DFT results

At the PBEsol level, Cu₂RhPt in Fm3̄m, no. 225 shows a total magnetic moment per atom of 0.24 μ_B/atom.
At the r2SCAN level, MoNb in Pm3̄m, no. 221 (remark: without LO-TO splitting) shows a maximum zone-center phonon frequency (no LO-TO splitting) of 256 cm^-1.
According to PBEsol+SOC, InLiSe₂ in P4̄m2, no. 115 has a CBM effective mass of 0.15 m₀.
According to v2-sregTM, SnNa₂MgTe₄ in I4̄, no. 82 has a directional harmonic mean hole mass ⟨1/mh*⟩⁻¹ of 0.541 m₀.
At the r²SCAN+SOC level, Al₂InAs₂Sb in Cm, no. 8 shows a volume per atom of 26.7 Å3/atom.
At the HISS+SOC level, Sr₅BaSi₂O₁₀ in Fmm2, no. 42 (-3.6% (001) biaxial strain, out-of-plane dimension fixed) shows a theoretical bandgap of 6.15 eV.
According to MACE-MPA-0 (machine-learned potential), Zr6AlO in R-3 has an E_form of -0.77 eV/atom.
At the PBEsol level, Ta₂SrO₆ in C2/m, no. 12 (remark: without LO-TO splitting) shows a maximum zone-center phonon frequency (no LO-TO splitting) of 843 cm^-1.
According to r2SCAN, LiY₂Si₂ in P4/mbm, no. 127 has a D(E) averaged from about 0.2 eV below to about 0.2 eV above EF of 0.540 states/eV per atom.
At the SCAN+rVV10 level, NbV₅C₂N₄ in Amm2, no. 38 (remark: doubtful: it includes the strain energy of another functional's geometry) shows an E_form of -0.87 eV/atom.
According to PET-OMat-S (machine-learned potential), AlGa₅N₂P₄ in P3m1, no. 156 has a GH of 50.07 GPa, a Hill Young's modulus EH of 126.3 GPa, a single-crystal elastic constant C11 of 150.8 GPa, a single-crystal elastic constant C12 of 53.94 GPa, a single-crystal elastic constant C13 of 46.55 GPa and a single-crystal elastic constant C33 of 201.7 GPa.
At the r2SCAN level, Zr3Zn2In in P4/mmm (remark: without LO-TO splitting) shows a maximum zone-center phonon frequency (no LO-TO splitting) of 195 cm^-1.
At the PBEsol level, RuNaF₆ in P312, no. 149 shows a volume per atom of 14.9 Å3/atom.
According to DSH+SOC, Ga₂Cu₂STe₃ in C2, no. 5 (-1% (001) biaxial strain) has a theoretical bandgap of 1.65 eV.
At the PBEsol level, Ba2SrIn2As3P in Cm shows an aggregate shear-wave velocity VS of 1.953 km/s and a Debye temperature from elastic constants of 212.0 K.
At the SOGGA level, LiYS2 in P-3m1 shows an E_form of -1.81 eV/atom.